DFT results

- ordered W0.75Mo0.25 (Fm-3m), dilute Lu impurity: r2SCAN dilute heat of solution of Lu 0.96 eV, enthalpy of solution of Lu at saturation 0.96 eV, ΔV_rel(Lu) 4.7 Å³, Lu–vacancy binding energy 0.32 eV
- ordered Hf0.5Ti0.5C (R-3m), dilute Lu impurity: r2SCAN dilute heat of solution of Lu -0.62 eV, enthalpy of solution of Lu at saturation 0.40 eV, ΔV_rel(Lu) 2.6 Å³